Computed values

With r2SCAN meta-GGA, we obtain for Au1 Ba2 Zn2 in C2/m a mean Bader basin volume (Ba) of 31.3 Å³, a mean Bader basin volume (Au) of 33.8 Å³ and a mean Bader basin volume (Zn) of 29.1 Å³.

With r2SCAN meta-GGA, we obtain for Ba3 O9 W2 in R-3m a gap slope with pressure of 15.0 meV/GPa, a calculated gap slope with log volume of -1.62 eV, a calculated least direct gap slope with log volume of -1.79 eV and a hydrostatic bulk modulus of 108 GPa.